First-principles data

(010)-oriented ordered Ta0.5Nb0.5Mo surface (Cmm2, No. 35), 4.6 Å thick; HSE06; calculated band-gap energy 0.00 eV